Calculated properties

## Ni3IrSc2 [No. 166]
r²SCAN results
ρ(300 K): 31 micro-ohm cm

## cadmium(II) oxide [No. 194]
DFT-LDA results
computed bandgap: 0.0 eV
measured: CdO (Fm-3m): optical gap = 2.1 eV (mostly optical gaps, may exceed electronic gap)

## BeK2Rb2AsP [No. 160], -3% uniaxial strain along [11-20]
HSE results
computed minimum direct energy gap: 1.595 eV

## LiGaS2 [I-42d]
PET-OMat-S (machine-learned potential) results
shear modulus (VRH average): 23.88 GPa
E_VRH: 60.66 GPa
elastic stiffness c11: 65.18 GPa
elastic stiffness c12: 27.54 GPa
elastic stiffness c13: 36.59 GPa
elastic stiffness c33: 64.99 GPa

## Zn2Pb3S5 [No. 166]
r²SCAN results
mass density: 6.863 g/cm3
mean nearest-neighbor separation: 2.746 Å
lattice constant a: 3.930 Å
lattice constant c: 49.54 Å
avg. NN distance at the Zn site (6 neighbors): 2.624 Å

## GeSi10C [P3m1], -0.75% biaxial strain in the (11-20) plane
r²SCAN results
lowest zone-center optical phonon frequency (negative if imaginary): 69.56 cm^-1

## AuVHf2 [No. 123]
r²SCAN results
remark: doubtful: the average over energy may be far from the value at the Fermi level itself, and can even change the other way
density of states N(E) averaged over approximately EF ± 0.2 eV: 1.020 states/eV per atom

## BiBa4Sb3O10 [No. 1]
r²SCAN results
remark: without LO-TO splitting
top zone-centre optical mode: 657 cm^-1

## V2NbC2 [No. 166]
r²SCAN results
remark: without LO-TO splitting
top zone-centre optical mode: 625 cm^-1

## Ta3In [P4/mmm]
HISS+SOC results
elastic stiffness c13: 125.6 GPa
elastic stiffness c33: 261.4 GPa
elastic stiffness c44: 115.0 GPa
Poisson's ratio from the Hill-averaged bulk and shear moduli: 0.282
isotropic aggregate VP: 4.527 km s⁻¹
shear sound speed (polycrystalline): 2.494 km s⁻¹

## Cu2Mo [No. 191]
rSCAN results
ΔEf: 0.3 eV/atom

## ordered Si0.5Ge0.5 [No. 4]
GFN1-xTB (tight binding) results
volume: 21 Å³ per atom

## Ba4Bi2O [I4mm]
PET-OMat-S+D3(BJ) (machine-learned potential) results
lattice thermal conductivity (κxx + κyy + κzz)/3 at 300 K: 1.099 W/(m·K)
300 K lattice thermal conductivity (LTC) transverse to the c axis: 1.319 W/(m·K)
c-axis component of the lattice thermal conductivity tensor at 300 K: 0.659 W/(m·K)
average lattice thermal conductivity of the isotopically pure crystal at 300 K: 1.100 W/(m·K)

## Ti2Hf2CN3 [No. 164]
HSE results
bulk modulus B: 272 GPa

## ordered Rb0.5K0.5LiSe [No. 99], +1.5% biaxial strain in the (110) plane
DD-RSH-CAM results
computed bandgap: 4.2 eV

## Ba2CdTeO6 [R-3]
LDA (VWN) results
average electron effective mass: 0.26 m0